Crystal, Symmetry, Functional, Density [g/cm³], Mean distance to the nearest neighbour [Å], Lattice constant a [Å], Lattice constant b [Å], Lattice constant c [Å], Mean distance from Sn to its 6 nearest neighbours [Å]
orthorhombic SnGe3O8, "Immm, no. 71", DFT-PBEsol, 6.345, 1.906, 5.948, 6.345, 6.444, 2.029